Simulation summary

crystal & space group & case & theory & remark & result \\
\hline
dimerized Si(100) (2×1) with a monolayer of H, one on each dimer atom & - & O atom (in C10H14IrO4; bonded to C and Ir; one of 4 alike) of the adsorbed product of the step Si-H* + Ir(acac)3 → Si-Ir(acac)2* + Hacac, adsorbed at a surface density of 0.85 × 10¹⁴ per cm² & HSE06 ΔSCF on r2SCAN+rVV10 geometries & its lab check passed, but had no case like this; the product may have lower forms; less sure, as electrons probably drifted into a level that the hole pulls down & core-level O 1s binding energy (from the vacuum level of the adsorbate-free surface, calibrated to one measured line) 536.83 eV \\
Al$_{2}$O$_{3}$(0001) (α phase, clean surface) & - & Si atom (bonded to 3 C and Cl) of intact adsorbed SiMe3Cl, adsorbed at a surface density of 0.73 × 10¹⁴ per cm² & r2SCAN+rVV10 & at best metastable, as a reacted form is lower & shortest bond length Si-C 1.84 Å; longest bond length Si-C 1.86 Å; bond length Si-Cl 2.17 Å; height above the adsorbate-free surface's top heavy atom 3.5 Å \\
the reaction SiCl2F2* → SiCl2F* + F* on Ni-terminated δ-Ni2Si(100) (axes b < a < c) & - & - & r2SCAN+rVV10//rev-vdW-DF2 & the same calculation in rev-vdW-DF2 missed its lab check; the path may rise further; only an estimate, as no saddle converged; further bonds break past the saddle & activation barrier from the adsorbed reactant 0.06 eV; energy of the transition state relative to the gas-phase reactant -0.90 eV \\
surface dissociation step CH$_{3}$C(CH)CH$_{2}$* + * → CH$_{3}$C(CH)CH* + H* on Al/Sc-terminated Al$_{3}$Sc(111) & - & - & RPBE//rev-vdW-DF2 & not checked against measurements & reaction energy (each species adsorbed separately) -0.33 eV \\
the gas-phase reaction Se(iBu)Cl → SeCl + iBu & - & - & r2SCAN-D4//PBE0-D3(BJ) & - & bond dissociation enthalpy at 298 K 240.1 kJ/mol \\
Cu (single atom) / free-standing pristine 1L GaSe & - & - & RPBE on r2SCAN+rVV10 geometries & not checked against measurements & barrier to pass through the sheet from its deepest site 0.84 eV \\
reaction Nb(N(CH3)2)5(g) + 2/3 Si3H8(g) → NbSi2(s) + 5 CH3NCH2(g) + 31/6 H2(g) & - & - & r2SCAN+rVV10//rev-vdW-DF2 & this method missed its lab check, putting depositions too far uphill & electronic reaction energy 5.18 eV; reaction free energy with each gas at 1 bar (200 °C) -1.38 eV; reaction free energy with each gas at 1 bar (300 °C) -2.54 eV; reaction free energy with each gas at 1 bar (400 °C) -3.71 eV \\
gas-phase reaction TiCp(NH2)3 → TiCp(NH2)2 + NH2 & - & - & a collision-limit estimate on PBE0-D3(BJ) & not checked against measurements & log10 of an upper bound on the high-pressure rate constant in s⁻¹ (200 °C) -13.7; log10 of an upper bound on the high-pressure rate constant in s⁻¹ (300 °C) -8.0; log10 of an upper bound on the high-pressure rate constant in s⁻¹ (400 °C) -4.0 \\
gas-phase reaction MoOF4 + HOSiH2OSiH2OH → MoO(OSiH2OSiH2OH)F3 + HF & - & second reactant: a molecular model of a pair of neighbouring silanols; surface modeled: silica & ωB97M-V//ωB97X-D3(BJ) & not checked against measurements; the new group bends back onto the metal, which a surface may not allow & reaction enthalpy at 298 K -42.9 kJ/mol; Gibbs energy of reaction at 100 °C and 1 bar -24.3 kJ/mol; Gibbs energy of reaction at 200 °C and 1 bar -19.6 kJ/mol; Gibbs energy of reaction at 300 °C and 1 bar -15.0 kJ/mol; Gibbs energy of reaction at 400 °C and 1 bar -10.6 kJ/mol \\
Si0.5Ge0.5(100), with OH on each dimer's Si and H on its Ge, on alternate sides of the row & - & band of the bend of OH bonded to Si (mixed with the motion of the slab's own bonds; Si-O stretch of OH bonded to Si; 3 modes per cell), 1.2 nm² cell & PBEsol & not checked against measurements; one random arrangement of the alloy & infrared intensity (per cell, field normal to the surface) 6.6 km/mol \\
one excess Au atom in hydrogenated a-Si with 10% H & - & charge state 0, averaged over cells & r2SCAN & not checked against measurements; a learned potential made the glass; charge or spin leaves the guest in some cells; a saddle is unconfirmed; a lower path may be missing & barrier to migrate 10 Å from its lowest site 1.80 eV \\
a-Si$_{3}$N$_{4}$ surface bearing 4.3 NH$_{2}$ groups and 4.3 NH groups per nm² & - & (ethylcyclopentadienyl)(pyrrolyl)ruthenium adsorbed on a full inhibitor layer of acetic acid (bound by AcOH + NH2* → C2H3O2* + NH3; 4.3 per nm²), less one molecule per cell,, 1.16 nm² periodic slab model & r2SCAN+rVV10 & one patch of a glass that a learned potential made; the slab has a lower form & shortest distance from the molecule's N to the surface's H 2.35 Å; height of the precursor's Ru above the undisturbed layer's top heavy atom 1.1 Å; net Bader charge of the adsorbed molecule 0.03 e \\
gas-phase dissociative electron attachment e⁻ + SiMe3(OCH2CF3) → SiMe2(OCH2CF3)⁻ + CH3 & - & - & r2SCAN-D4//ωB97X-D3(BJ) & not checked against measurements & thermochemical threshold energy at 0 K 2.49 eV \\
amorphous SiO2 with 4.1 OH per nm² & - & reaction O-H* + Ru(acac)2(CO)2 → O-Ru(acac)(CO)2* + Hacac (Ru(acac)2(CO)2 = bis(acetylacetonato)dicarbonylruthenium) at a full inhibitor layer of (dimethylamino)trimethylsilane (bound by SiMe3(NMe2) + H* → SiC3H9* + C2H7N; 2.8 per nm²), less one molecule per cell,, 1.45 nm² cell, gas at 10 Pa & transition-state theory on ωB97M-V//r2SCAN+rVV10 & not checked against measurements; crowded by its periodic images; from a constrained structure, not a true saddle; one patch of a glass that a learned potential made; the slab has a lower form; the top may be a constrained point on the way into the layer; with estimated vibrations & Arrhenius activation energy of the reaction from the adsorbed state (250 °C) 1.36 eV; log10 of the rate constant of the reaction from the adsorbed state in s⁻¹ (250 °C) -2.1 \\
gas-phase reaction GaCl2(NEt2) → GaCl2(NHEt) + C2H4 & - & - & PBE0-D3(BJ) & not checked against measurements & activation enthalpy at 298 K (one step) 287.0 kJ/mol; activation entropy at 298 K and 1 bar (one step) 5 J/(mol K) \\
bare TiN(100) versus amorphous SiO2 with 4.1 OH per nm² & - & initial uptake of HfCl4 after the inhibitor acetylacetone (enol) (100 Pa; a full layer wherever it stays), precursor at 10 Pa & transition-state theory on optB88-vdW//r2SCAN+rVV10 (no better than guessing on published processes) & r2SCAN+rVV10 missed its lab check on sticking probabilities; first steps on ideal surfaces, not a film's selectivity; one patch of a glass that a learned potential made; the limits are for a further step that takes 1 s or no time; the slab has a lower form; this approach missed its lab check on selectivity; uptake on TiN(100) is rough & lower limit of log10 of the uptake rate on TiN(100) over that on SiO2 (150 °C) -18.2; lower limit of log10 of the uptake rate on TiN(100) over that on SiO2 (250 °C) -18.0; lower limit of log10 of the uptake rate on TiN(100) over that on SiO2 (350 °C) -17.7; upper limit of log10 of the uptake rate on TiN(100) over that on SiO2 (150 °C) -10.8; upper limit of log10 of the uptake rate on TiN(100) over that on SiO2 (250 °C) -9.7; upper limit of log10 of the uptake rate on TiN(100) over that on SiO2 (350 °C) -8.8 \\
Pt(MeCp)Me3 adsorbed on bare Cu(111) & - & coverage 1.14 per nm², intact & r2SCAN+rVV10 & - & deformation energy of the surface 0.02 eV; deformation energy of the adsorbate 0.03 eV; interaction energy of the deformed adsorbate and surface -0.98 eV; nonlocal dispersion term of the adsorption energy -0.61 eV \\
β-ZrF4(100) with one added ZrF4 unit & - & reaction ZrCl2* + F* + HCl(g) → ZrCl3* + HF(g) at the added Zr atom (originally bonded to 6 F), 1.54 nm² cell & rev-vdW-DF2//r2SCAN+rVV10 & not checked against measurements & reaction energy of the ligand's uptake 0.25 eV \\
diamond (C) & - & B$_\text{C}$-V$_\text{C}$ complex, charge 0, spin 1/2, about Cs symmetry, nucleus: C with 3 C at 1.50 to 1.51 Å, 2.67 Å from the atom with the most spin & DD-PBE0 on HSE06 geometries & may be spin-contaminated & isotropic ¹³C hyperfine coupling a -41.9 MHz; axial ¹³C hyperfine coupling b (A∥ = a + 2b) -18.9 MHz; net spin on the atom (in its Voronoi cell) -0.185 electrons \\
a free-standing (210) film of 3 cation layers cut from brookite (Pbca) TiO2 & - & indexed on a 9.2 × 5.4 × 5.1 Å cell, bare & r2SCAN+rVV10 & not checked against measurements & mean cation Bader charge in cation layer 1 (counted from the surface, mean of both faces) 2.30 e; mean cation Bader charge in cation layer 2 (counted from the surface, mean of both faces) 2.34 e \\
HfO$_{2}$ in the monoclinic P21/c phase, Nb substituting on 3.12% of cation sites and N on 1.56% of anion sites & - & zero stress, one Hf$_{31}$NbO$_{63}$N special quasirandom structure (SQS) & r2SCAN+rVV10 & - & monoclinic angle 99.3 degrees; volume per cation site 34.21 Å³ \\
an isolated pair of neutral Rh and W atoms & - & lowest electronic state found, relative to the separate atoms & scalar-relativistic MP2 & not checked against measurements; lacks spin-orbit coupling, which matters here; far from CCSD(T), as second order isn't enough & interaction energy (1.5 Å apart) 10.52 eV; interaction energy (1.6 Å apart) 2.787 eV; interaction energy (1.8 Å apart) -4.114 eV \\
TiN & Fm$\bar{3}$m & suspended (110)-oriented film, 1.8 nm in thickness,, 12 ML thick & PBEsol on rescaled r2SCAN geometries & functionals differ widely on its moments & density of states at the Fermi level 0.462 states/(eV atom) \\
gas-phase dissociative electron attachment e⁻ + Ir(acac)(chd) → Ir(chd) + acac⁻ & - & acac: acetylacetonato, chd: 1,3-cyclohexadiene & ωB97M-V//ωB97X-D3(BJ) & not checked against measurements & thermochemical threshold energy at 0 K 2.52 eV \\
rutile TiO2 with 2 Ga for Ti and 1 O vacancy in 8 formula units & - & lowest arrangement found, (110) film at 0% biaxial strain, space group Cm, the ideal rutile cell's axes a ≤ b & r2SCAN+rVV10 & this method missed its lab check; functionals disagree on whether it's polar; for one orientation of the dopants; the cell is polar, so this may be a frozen ferroelectric's response; r2SCAN+rVV10 missed a lab check of how strain shifts anatase's soft mode; undoped rutile TiO2 comes out much too soft & soft-mode frequency along a 22 cm-1; soft-mode frequency along b 22 cm-1; soft-mode frequency along c 138 cm-1; soft-mode share of the ionic permittivity along a 0.70; soft-mode share of the ionic permittivity along b 0.70; soft-mode share of the ionic permittivity along c 0.22 \\
near-interface V_O, monoclinic HfO$_{2}$(001) on amorphous SiO$_{2}$ & - & 1.5 Å into the monoclinic HfO2 from interface 1, total charge 0, reaction: the O vacancy + H2 → 2 H on its cations & r2SCAN+rVV10 & one path at one site in one model; the H2 is bound to the site; the start was held apart, and is no minimum; not checked against measurements & reaction energy (final less initial state) -1.35 eV \\
2-atom ruthenium cluster on the (111) surface of rhodium & - & lowest-energy geometry found, no chemical reaction with the support & r2SCAN+rVV10 & this method missed its lab check; the slab's magnetism may be an artefact; its magnetic state differs between methods & binding energy per atom against isolated adatoms (positive if bound) 0.26 eV; energy to detach one atom as an isolated adatom 0.53 eV; energy per atom relative to the bulk metal 1.81 eV; binding energy per atom against free atoms (positive if bound) 4.86 eV \\
non-crystalline InGaZnO$_{4}$ & - & O atom (neighbours Ga at 1.86 Å (which has 4 O), Zn at 1.97 Å (4 O), In at 2.10 Å (4 O); 3.23 Å from the defect) at an O vacancy (charge +1; the missing O was bonded to 2 In and 1 Ga; nearest metals In at 2.1 Å, In at 2.2 Å, Ga at 3.0 Å, In at 3.2 Å and Ga at 3.5 Å) & HSE06 on r2SCAN geometries & not checked against measurements; a learned potential made the glass; it may ionize in a larger cell; this form is never the stable one in HSE06 & isotropic ¹⁷O hyperfine coupling -42.0 MHz; principal ¹⁷O hyperfine value (smallest in size) -31.8 MHz; principal ¹⁷O hyperfine value (middle in size) -32.0 MHz; principal ¹⁷O hyperfine value (largest in size) -62.2 MHz \\
amorphous phase of In-Ga-Zn-O with 4:2:3 cation stoichiometry & - & Zn atom (bonded to 4 O; 3.52 Å from the defect) at an O vacancy holding one H (charge -1; as H on metal; the missing O was bonded to 2 In and 2 Ga; nearest metals In at 1.5 Å, Zn at 1.7 Å, In at 2.3 Å, Ga at 2.8 Å and Ga at 3.7 Å) & r2SCAN & such values missed their lab check; a learned potential made the glass; metals trap two of the electrons, and in HSE06 such forms are almost never as stable as charge +1 & quadrupole coupling C_Q of ⁶⁷Zn -21.7 MHz; field-gradient asymmetry η 0.80 \\
O3 adsorbed on hydroxylated bixbyite Y2O3(111), with 3.1 bridging OH per nm² & - & coverage 0.52 per nm², intact & RPBE-D3//r2SCAN+rVV10 & not checked against measurements; its spin isn't that in which it was relaxed; the gap nearly closes, so it's sensitive to the cell and method & adsorption energy (negative if bound) -0.96 eV \\
exchange reaction VOCl$_{3}$(g) + Zn(C$_{2}$H$_{5}$)$_{2}$(g) → VO(C$_{2}$H$_{5}$)Cl$_{2}$(g) + Zn(C$_{2}$H$_{5}$)Cl(g) & - & - & PBE0-D3(BJ)//ωB97X-D3(BJ) & not checked against measurements & activation enthalpy at 298 K (from separated reactants, singlet path) 9.0 kJ/mol \\
single palladium adatom on suspended monolayer NbS$_{2}$ (1H polytype) without defects & - & - & RPBE on rev-vdW-DF2 geometries & the same calculation in r2SCAN+rVV10 missed its lab check & binding energy (at its deepest site, against the free atom, positive if bound) 2.45 eV; energy relative to the free atom (at the transition state for passing through) 0.64 eV \\